[r2SCAN] YBiThO6 (Imm2): volumetric mass density = 8.65 g/cc, decomposition energy (negative if stable) = 135 meV atom⁻¹, cohesive energy (E_coh) = 6.00 eV atom⁻¹
[optB86b-vdW] AgP2Se6Sn (C2): volumetric mass density = 5.01 g/cc, decomposition energy (negative if stable) = 4 meV atom⁻¹, total density of states (TDOS) at EF = 0.39 per eV per atom
[r2SCAN] NaO6TaW (R3): volumetric mass density = 6.24 g/cc, decomposition energy (negative if stable) = 71 meV atom⁻¹, cohesive energy (E_coh) = 6.36 eV atom⁻¹
[PBE] CaPtSr (F-43m): volumetric mass density = 5.73 g/cc, decomposition energy (negative if stable) = 50 meV atom⁻¹, cohesive energy (E_coh) = 3.71 eV atom⁻¹, total density of states (TDOS) at EF = 0.21 per eV per atom
[r²SCAN+U] BaKMoO6W (F-43m): volumetric mass density = 6.94 g/cc, decomposition energy (negative if stable) = -40 meV atom⁻¹
[r2SCAN] F8PdTi (C2): volumetric mass density = 4.05 g/cc, decomposition energy (negative if stable) = 11 meV atom⁻¹, cohesive energy (E_coh) = 4.06 eV atom⁻¹
[PBE] B2CsF7 (P1): volumetric mass density = 2.00 g/cc, cohesive energy (E_coh) = 5.08 eV atom⁻¹
[r²SCAN+rVV10] BaNi3Zn5 (Cmcm): volumetric mass density = 7.15 g/cc, decomposition energy (negative if stable) = 114 meV atom⁻¹, cohesive energy (E_coh) = 2.95 eV atom⁻¹, total density of states (TDOS) at EF = 0.52 per eV per atom
[r2SCAN] monoclinic Cu2S3Si, spin-unpolarized: volumetric mass density = 3.99 g/cc, cohesive energy (E_coh) = 4.10 eV atom⁻¹ [experimental value: Cu2S3Si (low-temperature, Cc): density = 3.63 g/cm³]
[r²SCAN+rVV10] Br6CsSb (C2/c): volumetric mass density = 4.55 g/cc, decomposition energy (negative if stable) = -27 meV atom⁻¹, cohesive energy (E_coh) = 2.50 eV atom⁻¹
[r2SCAN] fluorite-type PtAl2 (Fm-3m): volumetric mass density = 8.04 g/cc, decomposition energy (negative if stable) = -30 meV atom⁻¹, cohesive energy (E_coh) = 5.25 eV atom⁻¹, total density of states (TDOS) at EF = 0.38 per eV per atom [experimental value: density = 7.963 g/cm³ (X-ray)]
[r²SCAN+rVV10] Cu3O4 (Cmmm): volumetric mass density = 5.35 g/cc, decomposition energy (negative if stable) = 87 meV atom⁻¹, cohesive energy (E_coh) = 4.02 eV atom⁻¹, total density of states (TDOS) at EF = 0.25 per eV per atom
[r²SCAN+rVV10] VI3 (P63/mcm): volumetric mass density = 5.11 g/cc, decomposition energy (negative if stable) = 15 meV atom⁻¹, cohesive energy (E_coh) = 3.01 eV atom⁻¹, total density of states (TDOS) at EF = 0.26 per eV per atom [experimental value: VI3 (phase not stated): density = 5.21 g/cm³ (298 K)]
[r²SCAN+U] Cr2O11S2 (P-1): volumetric mass density = 3.22 g/cc
[r²SCAN+D4] CdClHO (P63mc): volumetric mass density = 4.61 g/cc, decomposition energy (negative if stable) = -32 meV atom⁻¹
[r2SCAN] Co2InNaS4 (P-3m1): volumetric mass density = 4.05 g/cc, decomposition energy (negative if stable) = 46 meV atom⁻¹, cohesive energy (E_coh) = 3.86 eV atom⁻¹